Relaxed structures from a DFT study of GaEt3 adsorbed on fluorinated rutile SnO2(110), with 4.7 terminal F and 4.7 bridging F per nm²

They can include metastable forms and reference structures, such as a clean host or a free molecule. Learned potentials proposed many of the starting structures, and made any amorphous part.

A slab (C6F24GaH15O84Sn48), relaxed in r2SCAN+rVV10 with the first 78 atoms held:
178
Lattice="11.7086 0 0 4.0184 10.9974 0 0 0 35" pbc="T T F"
F 2.622 1.834 5.001
F 5.241 3.667 5.001
F 7.865 5.499 5.001
F 10.487 7.33 5.001
F 13.108 9.16 5.001
F 4.019 10.996 5
F 7.162 0.92 5.77
F 9.783 2.751 5.77
F 12.404 4.586 5.769
F 3.317 6.419 5.77
F 5.939 8.251 5.77
F 8.559 10.085 5.769
Sn 11.705 0.003 6.897
Sn 2.618 1.837 6.897
Sn 5.239 3.67 6.898
Sn 7.86 5.502 6.898
Sn 10.481 7.336 6.897
Sn 13.102 9.168 6.897
O 9.626 0.186 7.003
O 4.697 1.655 7.011
O 12.247 2.019 7.004
O 7.318 3.487 7.01
O 3.159 3.853 7.006
O 9.939 5.321 7.011
O 5.781 5.686 7.006
O 12.559 7.154 7.012
O 8.402 7.519 7.005
O 3.473 8.987 7.01
O 11.023 9.352 7.005
O 6.094 10.82 7.011
Sn 5.851 0.004 7.1
Sn 8.472 1.837 7.101
Sn 11.093 3.67 7.098
Sn 13.714 5.503 7.1
Sn 4.627 7.336 7.1
Sn 7.248 9.169 7.099
O 7.161 0.921 8.353
O 9.782 2.755 8.352
O 12.402 4.587 8.352
O 3.316 6.42 8.352
O 5.937 8.254 8.352
O 8.558 10.087 8.352
O 11.704 0.006 8.982
O 2.617 1.838 8.983
O 5.239 3.671 8.984
O 7.86 5.503 8.984
O 10.481 7.336 8.983
O 13.102 9.17 8.983
Sn 1.308 0.92 10.277
Sn 3.929 2.753 10.277
Sn 6.55 4.586 10.278
Sn 9.171 6.419 10.278
Sn 11.792 8.252 10.277
Sn 14.413 10.085 10.277
O 9.217 0.771 10.363
Sn 7.162 0.921 10.416
O 5.106 1.071 10.364
O 11.839 2.604 10.364
Sn 9.783 2.753 10.415
O 7.727 2.903 10.363
O 2.751 4.437 10.364
Sn 12.404 4.586 10.414
O 10.348 4.736 10.364
O 5.373 6.27 10.362
Sn 3.317 6.42 10.415
O 12.969 6.569 10.362
O 7.994 8.103 10.363
Sn 5.938 8.252 10.415
O 3.882 8.402 10.363
O 10.614 9.936 10.362
Sn 8.559 10.085 10.415
O 6.503 10.235 10.362
O 11.706 0.004 11.594
O 2.618 1.837 11.595
O 5.239 3.671 11.595
O 7.86 5.504 11.595
O 10.482 7.336 11.595
O 13.102 9.169 11.594
O 7.163 0.919 12.466
O 9.782 2.752 12.466
O 12.397 4.583 12.462
O 3.317 6.421 12.457
O 5.944 8.257 12.462
O 8.561 10.085 12.466
Sn 11.707 0.005 13.627
Sn 2.619 1.838 13.63
Sn 5.239 3.669 13.629
Sn 7.86 5.502 13.63
Sn 10.481 7.335 13.627
Sn 13.103 9.169 13.624
O 9.652 0.152 13.716
O 4.674 1.689 13.714
O 12.272 1.987 13.714
O 7.294 3.521 13.714
O 3.183 3.821 13.707
O 9.915 5.352 13.712
O 5.803 5.653 13.707
O 12.538 7.185 13.706
O 8.425 7.484 13.714
O 3.452 9.019 13.707
O 11.048 9.316 13.716
O 6.073 10.853 13.713
Sn 5.852 0.004 13.779
Sn 8.472 1.836 13.78
Sn 11.09 3.668 13.779
Sn 13.711 5.5 13.755
Sn 4.632 7.339 13.757
Sn 7.252 9.171 13.78
O 7.161 0.921 15.092
O 9.784 2.754 15.093
O 12.412 4.592 15.089
O 3.315 6.419 15.063
O 5.931 8.249 15.087
O 8.558 10.086 15.094
O 2.616 1.849 15.717
O 5.23 3.679 15.716
O 7.85 5.506 15.714
O 10.488 7.321 15.71
O 13.113 9.156 15.706
O 4.027 10.995 15.711
Sn 11.788 8.257 16.94
Sn 14.414 10.09 16.94
Sn 1.311 0.921 16.958
Sn 3.933 2.749 16.961
Sn 6.551 4.58 16.957
Sn 9.168 6.416 16.953
O 9.244 0.737 17.078
O 5.085 1.1 17.099
O 11.868 2.574 17.099
O 7.704 2.932 17.094
O 2.784 4.419 17.131
O 10.328 4.768 17.089
O 5.378 6.232 17.112
Sn 3.319 6.419 17.108
O 12.965 6.61 17.128
O 8.012 8.066 17.088
O 3.85 8.421 17.112
O 10.639 9.9 17.079
O 6.48 10.264 17.098
Sn 7.164 0.918 17.17
Sn 9.782 2.751 17.171
Sn 12.401 4.583 17.157
Sn 5.941 8.252 17.157
Sn 8.561 10.083 17.171
F 2.619 1.838 18.309
F 5.241 3.672 18.313
F 7.852 5.505 18.305
F 10.483 7.333 18.302
F 13.114 9.165 18.302
F 15.723 10.99 18.303
F 7.188 0.878 19.08
F 9.799 2.754 19.08
F 12.416 4.653 19.078
F 3.343 6.444 19.118
F 5.895 8.23 19.076
F 8.567 10.051 19.082
H 12.474 6.978 19.718
H 3.24 3.839 20.074
H 3.652 9.031 20.24
H 12.381 9.343 20.663
C 12.457 7.184 20.791
H 10.84 8.568 20.942
Ga 2.776 6.772 21.026
C 2.962 3.829 21.128
H 1.88 3.704 21.162
C 11.909 8.512 21.191
H 12.052 6.328 21.338
C 3.542 8.643 21.251
H 5.55 7.827 21.403
H 3.422 2.947 21.581
C 3.415 5.11 21.827
H 4.509 5.179 21.826
H 14.517 9.227 21.806
C 4.862 8.458 21.964
H 5.354 9.437 22.06
H 11.984 8.683 22.266
H 3.114 5.106 22.88
H 4.743 8.056 22.972

A slab (C6F24GaH15O84Sn48), relaxed in r2SCAN+rVV10 with the first 78 atoms held:
178
Lattice="11.7086 0 0 4.0184 10.9974 0 0 0 35" pbc="T T F"
F 2.622 1.834 5.001
F 5.241 3.667 5.001
F 7.865 5.499 5.001
F 10.487 7.33 5.001
F 13.108 9.16 5.001
F 4.019 10.996 5
F 7.162 0.92 5.77
F 9.783 2.751 5.77
F 12.404 4.586 5.769
F 3.317 6.419 5.77
F 5.939 8.251 5.77
F 8.559 10.085 5.769
Sn 11.705 0.003 6.897
Sn 2.618 1.837 6.897
Sn 5.239 3.67 6.898
Sn 7.86 5.502 6.898
Sn 10.481 7.336 6.897
Sn 13.102 9.168 6.897
O 9.626 0.186 7.003
O 4.697 1.655 7.011
O 12.247 2.019 7.004
O 7.318 3.487 7.01
O 3.159 3.853 7.006
O 9.939 5.321 7.011
O 5.781 5.686 7.006
O 12.559 7.154 7.012
O 8.402 7.519 7.005
O 3.473 8.987 7.01
O 11.023 9.352 7.005
O 6.094 10.82 7.011
Sn 5.851 0.004 7.1
Sn 8.472 1.837 7.101
Sn 11.093 3.67 7.098
Sn 13.714 5.503 7.1
Sn 4.627 7.336 7.1
Sn 7.248 9.169 7.099
O 7.161 0.921 8.353
O 9.782 2.755 8.352
O 12.402 4.587 8.352
O 3.316 6.42 8.352
O 5.937 8.254 8.352
O 8.558 10.087 8.352
O 11.704 0.006 8.982
O 2.617 1.838 8.983
O 5.239 3.671 8.984
O 7.86 5.503 8.984
O 10.481 7.336 8.983
O 13.102 9.17 8.983
Sn 1.308 0.92 10.277
Sn 3.929 2.753 10.277
Sn 6.55 4.586 10.278
Sn 9.171 6.419 10.278
Sn 11.792 8.252 10.277
Sn 14.413 10.085 10.277
O 9.217 0.771 10.363
Sn 7.162 0.921 10.416
O 5.106 1.071 10.364
O 11.839 2.604 10.364
Sn 9.783 2.753 10.415
O 7.727 2.903 10.363
O 2.751 4.437 10.364
Sn 12.404 4.586 10.414
O 10.348 4.736 10.364
O 5.373 6.27 10.362
Sn 3.317 6.42 10.415
O 12.969 6.569 10.362
O 7.994 8.103 10.363
Sn 5.938 8.252 10.415
O 3.882 8.402 10.363
O 10.614 9.936 10.362
Sn 8.559 10.085 10.415
O 6.503 10.235 10.362
O 11.706 0.004 11.594
O 2.618 1.837 11.595
O 5.239 3.671 11.595
O 7.86 5.504 11.595
O 10.482 7.336 11.595
O 13.102 9.169 11.594
O 7.162 0.924 12.466
O 9.781 2.756 12.465
O 12.401 4.589 12.465
O 3.309 6.417 12.461
O 5.935 8.254 12.455
O 8.565 10.092 12.461
Sn 11.704 0.007 13.628
Sn 2.617 1.839 13.63
Sn 5.237 3.671 13.629
Sn 7.859 5.505 13.628
Sn 10.481 7.338 13.628
Sn 13.102 9.171 13.628
O 9.65 0.155 13.71
O 4.673 1.689 13.714
O 12.271 1.987 13.711
O 7.293 3.524 13.719
O 3.182 3.82 13.71
O 9.914 5.356 13.717
O 5.803 5.654 13.704
O 12.537 7.189 13.717
O 8.424 7.488 13.701
O 3.451 9.02 13.708
O 11.047 9.32 13.71
O 6.071 10.852 13.708
Sn 5.854 0.008 13.779
Sn 8.473 1.84 13.78
Sn 11.092 3.671 13.778
Sn 13.711 5.503 13.781
Sn 4.621 7.333 13.756
Sn 7.252 9.173 13.752
O 7.162 0.92 15.093
O 9.784 2.754 15.09
O 12.405 4.584 15.092
O 3.325 6.422 15.088
O 5.944 8.248 15.06
O 8.552 10.079 15.086
O 0.001 0.002 15.713
O 2.619 1.832 15.715
O 5.226 3.683 15.713
O 7.847 5.525 15.713
O 10.465 7.354 15.711
O 13.108 9.174 15.71
Sn 6.548 4.585 16.947
Sn 11.794 8.259 16.947
Sn 1.301 0.929 16.957
Sn 3.923 2.759 16.959
Sn 9.174 6.418 16.953
Sn 14.411 10.095 16.955
O 9.239 0.744 17.094
O 5.077 1.106 17.09
O 11.859 2.577 17.096
O 7.701 2.938 17.078
O 2.775 4.412 17.105
O 10.322 4.772 17.08
O 5.401 6.253 17.123
O 12.948 6.607 17.073
O 8 8.069 17.145
Sn 5.932 8.255 17.102
O 3.876 8.447 17.099
O 10.628 9.906 17.097
O 6.467 10.255 17.113
Sn 7.161 0.926 17.171
Sn 9.78 2.758 17.169
Sn 12.4 4.592 17.17
Sn 3.309 6.426 17.162
Sn 8.557 10.099 17.153
F 11.707 0.004 18.312
F 2.617 1.829 18.308
F 5.24 3.675 18.305
F 7.85 5.501 18.312
F 10.495 7.341 18.305
F 13.11 9.169 18.301
F 7.139 0.918 19.081
F 9.762 2.783 19.079
F 12.393 4.622 19.08
F 3.326 6.491 19.077
F 5.909 8.256 19.112
F 8.511 10.074 19.08
H 8.49 7.847 19.628
H 5.532 5.523 20.084
C 8.602 7.429 20.63
H 8.671 6.341 20.671
H 4.493 9.934 20.753
Ga 6.518 7.674 20.942
C 5.662 5.919 21.093
H 7.004 10.137 21.085
H 10.555 8.003 21.22
H 4.646 6.126 21.449
H 9.356 9.268 21.435
C 9.513 8.193 21.519
H 7.367 4.657 21.603
C 6.394 9.495 21.721
C 4.931 9.917 21.751
C 6.384 4.926 21.995
H 5.817 3.995 22.081
H 4.839 10.93 22.161
H 4.318 9.261 22.374
H 9.439 7.879 22.563
H 6.847 9.457 22.715
H 6.526 5.312 23.008

A slab (C6F24GaH15O84Sn48), relaxed in r2SCAN+rVV10 with the first 78 atoms held:
178
Lattice="11.7086 0 0 4.0184 10.9974 0 0 0 35" pbc="T T F"
F 2.622 1.834 5.001
F 5.241 3.667 5.001
F 7.865 5.499 5.001
F 10.487 7.33 5.001
F 13.108 9.16 5.001
F 4.019 10.996 5
F 7.162 0.92 5.77
F 9.783 2.751 5.77
F 12.404 4.586 5.769
F 3.317 6.419 5.77
F 5.939 8.251 5.77
F 8.559 10.085 5.769
Sn 11.705 0.003 6.897
Sn 2.618 1.837 6.897
Sn 5.239 3.67 6.898
Sn 7.86 5.502 6.898
Sn 10.481 7.336 6.897
Sn 13.102 9.168 6.897
O 9.626 0.186 7.003
O 4.697 1.655 7.011
O 12.247 2.019 7.004
O 7.318 3.487 7.01
O 3.159 3.853 7.006
O 9.939 5.321 7.011
O 5.781 5.686 7.006
O 12.559 7.154 7.012
O 8.402 7.519 7.005
O 3.473 8.987 7.01
O 11.023 9.352 7.005
O 6.094 10.82 7.011
Sn 5.851 0.004 7.1
Sn 8.472 1.837 7.101
Sn 11.093 3.67 7.098
Sn 13.714 5.503 7.1
Sn 4.627 7.336 7.1
Sn 7.248 9.169 7.099
O 7.161 0.921 8.353
O 9.782 2.755 8.352
O 12.402 4.587 8.352
O 3.316 6.42 8.352
O 5.937 8.254 8.352
O 8.558 10.087 8.352
O 11.704 0.006 8.982
O 2.617 1.838 8.983
O 5.239 3.671 8.984
O 7.86 5.503 8.984
O 10.481 7.336 8.983
O 13.102 9.17 8.983
Sn 1.308 0.92 10.277
Sn 3.929 2.753 10.277
Sn 6.55 4.586 10.278
Sn 9.171 6.419 10.278
Sn 11.792 8.252 10.277
Sn 14.413 10.085 10.277
O 9.217 0.771 10.363
Sn 7.162 0.921 10.416
O 5.106 1.071 10.364
O 11.839 2.604 10.364
Sn 9.783 2.753 10.415
O 7.727 2.903 10.363
O 2.751 4.437 10.364
Sn 12.404 4.586 10.414
O 10.348 4.736 10.364
O 5.373 6.27 10.362
Sn 3.317 6.42 10.415
O 12.969 6.569 10.362
O 7.994 8.103 10.363
Sn 5.938 8.252 10.415
O 3.882 8.402 10.363
O 10.614 9.936 10.362
Sn 8.559 10.085 10.415
O 6.503 10.235 10.362
O 11.706 0.004 11.594
O 2.618 1.837 11.595
O 5.239 3.671 11.595
O 7.86 5.504 11.595
O 10.482 7.336 11.595
O 13.102 9.169 11.594
O 7.163 0.921 12.457
O 9.789 2.758 12.462
O 12.404 4.589 12.466
O 3.316 6.421 12.465
O 5.936 8.252 12.466
O 8.553 10.081 12.462
Sn 11.707 0.006 13.628
Sn 2.618 1.838 13.63
Sn 5.238 3.671 13.628
Sn 7.859 5.503 13.629
Sn 10.48 7.336 13.628
Sn 13.103 9.169 13.625
O 9.65 0.155 13.706
O 4.674 1.687 13.707
O 12.271 1.988 13.712
O 7.295 3.52 13.708
O 3.184 3.819 13.715
O 9.915 5.354 13.715
O 5.804 5.651 13.714
O 12.536 7.189 13.717
O 8.424 7.485 13.711
O 3.45 9.022 13.717
O 11.046 9.319 13.706
O 6.072 10.853 13.714
Sn 5.847 0.002 13.754
Sn 8.477 1.841 13.757
Sn 11.096 3.673 13.78
Sn 13.715 5.504 13.779
Sn 4.626 7.336 13.78
Sn 7.245 9.166 13.779
O 7.162 0.919 15.063
O 9.778 2.747 15.089
O 12.404 4.586 15.093
O 3.317 6.418 15.091
O 5.94 8.253 15.094
O 8.568 10.088 15.088
O 11.703 0.019 15.713
O 2.625 1.83 15.716
O 5.245 3.659 15.713
O 7.86 5.496 15.714
O 10.469 7.348 15.711
O 13.093 9.185 15.707
Sn 11.795 8.247 16.94
Sn 14.418 10.085 16.943
Sn 1.309 0.924 16.962
Sn 3.925 2.76 16.956
Sn 6.544 4.591 16.954
Sn 9.167 6.417 16.956
O 9.221 0.734 17.117
Sn 7.16 0.926 17.106
O 5.098 1.107 17.121
O 11.861 2.572 17.1
O 7.694 2.923 17.115
O 2.772 4.407 17.096
O 10.32 4.764 17.09
O 5.392 6.238 17.093
O 12.945 6.604 17.079
O 8.019 8.075 17.098
O 3.859 8.437 17.079
O 10.651 9.918 17.136
O 6.485 10.272 17.1
Sn 9.786 2.755 17.161
Sn 12.403 4.59 17.171
Sn 3.315 6.422 17.169
Sn 5.935 8.252 17.171
Sn 8.554 10.085 17.156
F 11.694 0.007 18.306
F 2.628 1.834 18.312
F 5.239 3.67 18.308
F 7.857 5.494 18.307
F 10.481 7.333 18.304
F 13.108 9.177 18.303
F 7.168 0.957 19.118
F 9.757 2.715 19.081
F 12.379 4.61 19.083
F 3.29 6.45 19.08
F 5.945 8.267 19.081
F 8.621 10.106 19.082
H 10.957 9.321 19.644
H 9.441 0.407 20.568
H 4.58 0.91 20.725
H 5.885 3.14 20.663
C 11.038 9.21 20.728
H 13.151 8.762 20.81
H 12.103 7.365 20.881
Ga 6.946 0.271 21.004
H 8.622 2.733 21.23
C 12.199 8.409 21.211
H 10.07 8.946 21.161
C 8.901 0.594 21.496
C 5.307 1.2 21.489
C 5.439 2.725 21.568
H 4.461 3.199 21.688
C 8.992 2.023 21.969
H 10.052 2.278 22.122
H 13.177 10.844 22.246
H 12.256 8.385 22.301
H 4.933 0.792 22.433
H 6.06 3.036 22.409
H 8.476 2.184 22.917

A slab (C6F24GaH15O84Sn48), relaxed in r2SCAN+rVV10 with the first 78 atoms held:
178
Lattice="11.7086 0 0 4.0184 10.9974 0 0 0 35" pbc="T T F"
F 2.622 1.834 5.001
F 5.241 3.667 5.001
F 7.865 5.499 5.001
F 10.487 7.33 5.001
F 13.108 9.16 5.001
F 4.019 10.996 5
F 7.162 0.92 5.77
F 9.783 2.751 5.77
F 12.404 4.586 5.769
F 3.317 6.419 5.77
F 5.939 8.251 5.77
F 8.559 10.085 5.769
Sn 11.705 0.003 6.897
Sn 2.618 1.837 6.897
Sn 5.239 3.67 6.898
Sn 7.86 5.502 6.898
Sn 10.481 7.336 6.897
Sn 13.102 9.168 6.897
O 9.626 0.186 7.003
O 4.697 1.655 7.011
O 12.247 2.019 7.004
O 7.318 3.487 7.01
O 3.159 3.853 7.006
O 9.939 5.321 7.011
O 5.781 5.686 7.006
O 12.559 7.154 7.012
O 8.402 7.519 7.005
O 3.473 8.987 7.01
O 11.023 9.352 7.005
O 6.094 10.82 7.011
Sn 5.851 0.004 7.1
Sn 8.472 1.837 7.101
Sn 11.093 3.67 7.098
Sn 13.714 5.503 7.1
Sn 4.627 7.336 7.1
Sn 7.248 9.169 7.099
O 7.161 0.921 8.353
O 9.782 2.755 8.352
O 12.402 4.587 8.352
O 3.316 6.42 8.352
O 5.937 8.254 8.352
O 8.558 10.087 8.352
O 11.704 0.006 8.982
O 2.617 1.838 8.983
O 5.239 3.671 8.984
O 7.86 5.503 8.984
O 10.481 7.336 8.983
O 13.102 9.17 8.983
Sn 1.308 0.92 10.277
Sn 3.929 2.753 10.277
Sn 6.55 4.586 10.278
Sn 9.171 6.419 10.278
Sn 11.792 8.252 10.277
Sn 14.413 10.085 10.277
O 9.217 0.771 10.363
Sn 7.162 0.921 10.416
O 5.106 1.071 10.364
O 11.839 2.604 10.364
Sn 9.783 2.753 10.415
O 7.727 2.903 10.363
O 2.751 4.437 10.364
Sn 12.404 4.586 10.414
O 10.348 4.736 10.364
O 5.373 6.27 10.362
Sn 3.317 6.42 10.415
O 12.969 6.569 10.362
O 7.994 8.103 10.363
Sn 5.938 8.252 10.415
O 3.882 8.402 10.363
O 10.614 9.936 10.362
Sn 8.559 10.085 10.415
O 6.503 10.235 10.362
O 11.706 0.004 11.594
O 2.618 1.837 11.595
O 5.239 3.671 11.595
O 7.86 5.504 11.595
O 10.482 7.336 11.595
O 13.102 9.169 11.594
O 7.168 0.925 12.456
O 9.793 2.76 12.467
O 12.406 4.589 12.471
O 3.316 6.421 12.473
O 5.927 8.247 12.469
O 8.549 10.08 12.457
Sn 11.706 0.005 13.628
Sn 2.618 1.838 13.628
Sn 5.239 3.672 13.629
Sn 7.86 5.503 13.632
Sn 10.481 7.335 13.63
Sn 13.102 9.169 13.627
Sn 5.85 0.004 13.733
O 9.649 0.156 13.722
O 4.676 1.686 13.716
O 12.271 1.986 13.73
O 7.297 3.52 13.721
O 3.186 3.818 13.733
O 9.915 5.354 13.732
O 5.805 5.652 13.732
O 12.535 7.189 13.735
O 8.424 7.486 13.723
O 3.448 9.022 13.736
O 11.044 9.321 13.713
O 6.071 10.852 13.724
Sn 8.481 1.844 13.756
Sn 11.099 3.674 13.786
Sn 13.715 5.504 13.786
Sn 4.623 7.334 13.791
Sn 7.237 9.162 13.763
O 7.16 0.915 15.067
O 9.774 2.745 15.105
O 12.404 4.585 15.109
O 3.316 6.42 15.11
O 5.945 8.259 15.111
O 8.565 10.09 15.066
O 11.702 0.014 15.728
O 2.631 1.823 15.724
O 5.256 3.651 15.727
O 7.861 5.498 15.731
O 10.466 7.356 15.727
O 13.081 9.194 15.726
Sn 1.309 0.928 16.964
Sn 3.923 2.765 16.959
Sn 6.545 4.592 16.971
Sn 9.171 6.419 16.969
Sn 11.796 8.243 16.962
Sn 14.416 10.081 16.955
Sn 7.159 0.921 17.098
O 11.853 2.568 17.128
O 2.773 4.407 17.113
O 10.321 4.766 17.12
O 5.397 6.243 17.124
O 12.945 6.601 17.113
O 3.86 8.438 17.114
Sn 8.554 10.084 17.097
O 6.504 10.279 17.148
O 9.217 0.734 17.189
O 5.09 1.094 17.156
Sn 9.783 2.762 17.169
O 7.688 2.913 17.167
Sn 12.405 4.588 17.187
Sn 3.315 6.421 17.187
O 8.029 8.091 17.152
Sn 5.934 8.253 17.189
O 10.63 9.914 17.157
F 11.705 0.006 18.331
F 2.63 1.837 18.33
F 5.238 3.659 18.332
F 7.862 5.499 18.33
F 10.479 7.346 18.331
F 13.094 9.184 18.338
F 7.047 0.818 19.144
F 9.74 2.745 19.109
F 12.388 4.566 19.103
F 3.312 6.437 19.101
F 5.971 8.307 19.107
F 8.661 10.153 19.131
H 9.54 0.112 19.992
H 4.734 2.157 20.318
H 11.829 9.351 20.511
Ga 9.864 10.932 20.484
H 2.853 0.454 20.679
H 10.746 1.075 20.665
H 10.314 8.506 20.698
H 8.528 2.193 20.845
C 9.865 0.49 20.983
C 4.76 1.418 21.123
C 10.883 9.368 21.058
C 3.343 0.977 21.502
C 8.879 1.394 21.486
H 14.167 10.674 21.645
H 2.724 1.84 21.761
H 5.253 1.906 21.969
H 3.344 0.301 22.361
H 8.487 1.321 22.495
C 11.116 9.256 22.565
H 11.645 8.332 22.812
H 11.715 10.084 22.953
H 10.178 9.253 23.123

A slab (C6F24GaH15O84Sn48), relaxed in r2SCAN+rVV10 with the first 78 atoms held:
178
Lattice="11.7086 0 0 4.0184 10.9974 0 0 0 35" pbc="T T F"
F 2.622 1.834 5.001
F 5.241 3.667 5.001
F 7.865 5.499 5.001
F 10.487 7.33 5.001
F 13.108 9.16 5.001
F 4.019 10.996 5
F 7.162 0.92 5.77
F 9.783 2.751 5.77
F 12.404 4.586 5.769
F 3.317 6.419 5.77
F 5.939 8.251 5.77
F 8.559 10.085 5.769
Sn 11.705 0.003 6.897
Sn 2.618 1.837 6.897
Sn 5.239 3.67 6.898
Sn 7.86 5.502 6.898
Sn 10.481 7.336 6.897
Sn 13.102 9.168 6.897
O 9.626 0.186 7.003
O 4.697 1.655 7.011
O 12.247 2.019 7.004
O 7.318 3.487 7.01
O 3.159 3.853 7.006
O 9.939 5.321 7.011
O 5.781 5.686 7.006
O 12.559 7.154 7.012
O 8.402 7.519 7.005
O 3.473 8.987 7.01
O 11.023 9.352 7.005
O 6.094 10.82 7.011
Sn 5.851 0.004 7.1
Sn 8.472 1.837 7.101
Sn 11.093 3.67 7.098
Sn 13.714 5.503 7.1
Sn 4.627 7.336 7.1
Sn 7.248 9.169 7.099
O 7.161 0.921 8.353
O 9.782 2.755 8.352
O 12.402 4.587 8.352
O 3.316 6.42 8.352
O 5.937 8.254 8.352
O 8.558 10.087 8.352
O 11.704 0.006 8.982
O 2.617 1.838 8.983
O 5.239 3.671 8.984
O 7.86 5.503 8.984
O 10.481 7.336 8.983
O 13.102 9.17 8.983
Sn 1.308 0.92 10.277
Sn 3.929 2.753 10.277
Sn 6.55 4.586 10.278
Sn 9.171 6.419 10.278
Sn 11.792 8.252 10.277
Sn 14.413 10.085 10.277
O 9.217 0.771 10.363
Sn 7.162 0.921 10.416
O 5.106 1.071 10.364
O 11.839 2.604 10.364
Sn 9.783 2.753 10.415
O 7.727 2.903 10.363
O 2.751 4.437 10.364
Sn 12.404 4.586 10.414
O 10.348 4.736 10.364
O 5.373 6.27 10.362
Sn 3.317 6.42 10.415
O 12.969 6.569 10.362
O 7.994 8.103 10.363
Sn 5.938 8.252 10.415
O 3.882 8.402 10.363
O 10.614 9.936 10.362
Sn 8.559 10.085 10.415
O 6.503 10.235 10.362
O 11.706 0.004 11.594
O 2.618 1.837 11.595
O 5.239 3.671 11.595
O 7.86 5.504 11.595
O 10.482 7.336 11.595
O 13.102 9.169 11.594
O 7.155 0.916 12.463
O 9.784 2.754 12.457
O 12.41 4.592 12.462
O 3.317 6.423 12.466
O 5.936 8.254 12.465
O 8.557 10.086 12.466
Sn 11.706 0.005 13.624
Sn 2.62 1.839 13.628
Sn 5.24 3.671 13.631
Sn 7.859 5.504 13.63
Sn 10.48 7.335 13.63
Sn 13.101 9.168 13.626
O 9.649 0.154 13.705
O 4.675 1.689 13.715
O 12.271 1.989 13.705
O 7.296 3.52 13.708
O 3.185 3.821 13.712
O 9.916 5.352 13.708
O 5.805 5.652 13.713
O 12.536 7.186 13.714
O 8.425 7.484 13.713
O 3.448 9.022 13.718
O 11.045 9.318 13.711
O 6.071 10.855 13.716
Sn 5.848 0.002 13.78
Sn 8.468 1.834 13.754
Sn 11.099 3.674 13.756
Sn 13.717 5.505 13.78
Sn 4.628 7.337 13.779
Sn 7.247 9.169 13.779
O 7.17 0.926 15.089
O 9.784 2.75 15.062
O 12.399 4.581 15.089
O 3.319 6.415 15.093
O 5.939 8.25 15.091
O 8.559 10.085 15.093
O 11.697 0.023 15.706
O 2.615 1.852 15.712
O 5.249 3.666 15.718
O 7.864 5.493 15.716
O 10.478 7.326 15.714
O 13.088 9.18 15.707
Sn 1.312 0.921 16.943
Sn 14.415 10.079 16.932
Sn 3.93 2.758 16.959
Sn 6.548 4.592 16.962
Sn 9.164 6.422 16.959
Sn 11.786 8.251 16.953
O 9.253 0.75 17.126
O 5.087 1.108 17.096
O 11.851 2.57 17.116
Sn 9.787 2.753 17.105
O 7.725 2.941 17.133
O 2.77 4.405 17.107
O 10.311 4.752 17.11
O 5.394 6.24 17.102
O 12.942 6.601 17.081
O 8.011 8.071 17.098
O 3.856 8.436 17.071
O 10.637 9.906 17.091
O 6.479 10.272 17.077
Sn 7.157 0.92 17.157
Sn 12.403 4.594 17.161
Sn 3.316 6.423 17.17
Sn 5.935 8.256 17.169
Sn 8.555 10.087 17.171
F 11.701 0.004 18.299
F 2.614 1.837 18.302
F 5.246 3.667 18.311
F 7.863 5.503 18.315
F 10.48 7.327 18.305
F 13.101 9.173 18.299
F 7.219 0.914 19.078
F 9.842 2.74 19.114
F 12.345 4.594 19.081
F 3.286 6.451 19.081
F 5.896 8.303 19.079
F 8.559 10.104 19.081
H 9.376 0.16 19.747
H 7.583 3.615 20.261
H 0.832 1.091 20.372
H 12.514 2.861 20.531
H 3.77 10.003 20.655
C 9.568 0.043 20.816
C 12.201 1.92 20.992
Ga 10.215 2.057 20.97
H 14.1 8.989 21.012
C 14.543 9.976 21.215
H 7.045 2.28 21.258
C 7.532 3.255 21.289
H 8.643 0.1 21.391
H 6.884 3.936 21.846
C 8.92 3.183 21.918
H 9.39 4.174 21.944
H 14.76 9.991 22.285
C 0.964 1.779 22.428
H 2.059 1.782 22.466
H 0.641 0.839 22.882
H 8.867 2.832 22.953
H 12.327 2.599 23.062
